Computed values

crystal & symmetry & case & functional & remark & defect formation enthalpy ΔHf [eV] \\
\hline
Ga4Se3Te & P3m1 & neutral vacancy on the selenium sublattice (site 3 of 3), 32-atom host supercell, chemical potentials taken from the elemental phases & r2SCAN+D3(BJ) & doubtful: it includes the strain energy of another functional's geometry & 3.56 \\
In4Se3S & P3m1 & neutral S-on-Se antisite (site 1 of 3), 32-atom cell, from the pure elements & DFT-LDA & doubtful: it includes the strain energy of another functional's geometry & -0.24 \\
Zr3CN2 & P-3m1 & neutral C vacancy, 24-atom cell, from the pure elements & DFT (PBE) & doubtful: it includes the strain energy of another functional's geometry & 1.60 \\
pyrochlore yttrium ruthenate & - & neutral vacancy on the oxygen sublattice (next to 4 Y), 44-atom host supercell, chemical potentials taken from the elemental phases & MACE-MPA-0 (machine-learned potential) & - & 5.77 \\
delta-MoN & P63mc & neutral N interstitial, 32-atom cell, Mo-rich & DFT (PBE) & - & 7.79 \\
CoNiSi4 & C2/m & neutral vacancy on the silicon sublattice (next to 1 Co and 3 Ni), 36-atom host supercell, chemical potentials taken from the elemental phases & PET-OMat-S (machine-learned potential) & - & 1.68 \\
Nb3Sb4Ta & Pmm2 & neutral vacancy on the tantalum sublattice, 32-atom host supercell, chemical potentials taken from the elemental phases & DFT (PBE) & - & 1.04 \\
MoSe3TeW & P3m1 & neutral vacancy on the selenium sublattice (site 6 of 6), 36-atom host supercell, chemical potentials taken from the elemental phases & MACE-MPA-0 (machine-learned potential) & doubtful: it includes the strain energy of another functional's geometry & 2.75 \\
Ti4Co7Ge6 & Im-3m & neutral Co-on-Ti antisite, 34-atom cell, from the pure elements & PET-OMat-S (machine-learned potential) & - & 2.32 \\
Mo4Se7Te & P3m1 & neutral vacancy on the molybdenum sublattice (site 1 of 4), 48-atom host supercell, chemical potentials taken from the elemental phases & PBE+D3(BJ) & - & 3.71 \\
TaWSSe3 & P3m1 & neutral Se vacancy (site 1 of 3), 24-atom cell, from the pure elements & MS2 & doubtful: it includes the strain energy of another functional's geometry & 2.54 \\
zinc-blende ZnS & F-43m & neutral Zn vacancy, 32-atom cell, Zn-rich & DFT (PBEsol) & - & 4.08 \\
Ge3N8Si3 & P-6 & neutral silicon on the germanium site, 28-atom host supercell, chemical potentials taken from the elemental phases & DFT-LDA & doubtful: it includes the strain energy of another functional's geometry & -2.53 \\
Nb2AlC MAX phase & P63/mmc & neutral C interstitial, under -0.75% of biaxial strain in the (0001) plane (on the ordered crystal's own axes), 32-atom cell, from the pure elements & DFT (PBE) & - & 1.07 \\
IGZO & R3m & neutral lithium interstitial defect, 28-atom host supercell, chemical potentials taken from the elemental phases & DFT (PBEsol) & - & -0.10 \\
gallium(II) selenide & - & neutral gallium on the selenium site in a sheet, selenium-rich, 36 atoms/cell & PET-OMat-S (machine-learned potential) & - & 3.99 \\
zincblende indium(III) arsenide & - & neutral arsenic on the indium site, indium-rich, 32 atoms/cell & PET-OMat-S (machine-learned potential) & - & 1.85 \\
AlInN2 & P3m1 & neutral vacancy on the nitrogen sublattice (next to 4 In), 32-atom host supercell, chemical potentials taken from the elemental phases & PET-OMat-S (machine-learned potential) & - & 0.62 \\
GeSi3Ti4 & P2/m & neutral vacancy on the titanium sublattice (site 1 of 2), 32-atom host supercell, chemical potentials taken from the elemental phases & DFT (r2SCAN) & - & 1.76 \\
AlGaInN3 & P3m1 & neutral indium on the gallium site, -1.5% biaxial strain in the (0001) plane of the ordered structure, 24-atom supercell, referenced to the pure elements & PET-OMat-S+D3(BJ) (machine-learned potential) & - & 1.46 \\
AlInN3Sc & P3m1 & neutral vacancy on the indium sublattice, 24-atom host supercell, chemical potentials taken from the elemental phases & DFT (PBE) & - & 3.86 \\
In4Ga3AlN8 & Cm & neutral Ga vacancy (site 3 of 3), 32-atom cell, from the pure elements & DFT (r2SCAN) & - & 7.39 \\
GaAs & R-3m & neutral Ga vacancy, 28-atom cell, As-rich & DFT (PBEsol) & - & 1.84 \\
BZO & Cmmm & neutral vacancy on the oxygen sublattice (site 2 of 2), +1.2% biaxial (110) strain, 30-atom supercell, elemental reference states & DFT (PBE) & - & 6.45 \\
yttrium oxytelluride & I4/mmm & neutral vacancy on the tellurium sublattice, 25-atom host supercell, chemical potentials taken from the elemental phases & DFT-LDA & doubtful: it includes the strain energy of another functional's geometry & 3.59 \\
CIn & Fm-3m & neutral boron interstitial defect, indium-rich, 32 atoms/cell & PET-OMAD-S (machine-learned potential) & - & -0.52 \\
TaW & Pm-3m & neutral tantalum on the tungsten site, tungsten-rich, 32 atoms/cell & PET-MAD-S 1.6 (machine-learned potential) & - & 0.33 \\
FeH8Mg2Sr & P-3m1 & neutral vacancy on the hydrogen sublattice (next to 1 Fe), 36-atom host supercell, chemical potentials taken from the elemental phases & MACE-MPA-0 (machine-learned potential) & - & 1.00 \\
Ge3W2 & I4/mmm & neutral vacancy on the tungsten sublattice, germanium-rich, 25 atoms/cell & PW91 & doubtful: it includes the strain energy of another functional's geometry & 1.15 \\
GaIn3S6 & R3 & neutral indium self-interstitial, 30-atom host supercell, chemical potentials taken from the elemental phases & DFT-LDA & doubtful: it includes the strain energy of another functional's geometry & 0.89 \\
Co3GeSi2Ti3 & P31m & neutral vacancy on the titanium sublattice, 27-atom host supercell, chemical potentials taken from the elemental phases & DFT (PBEsol) & - & 3.18 \\
dipotassium sodium hexafluoroaluminate & Fm-3m & neutral vacancy on the potassium sublattice, 40-atom host supercell, chemical potentials taken from the elemental phases & PBE+D3 & doubtful: it includes the strain energy of another functional's geometry & 6.88 \\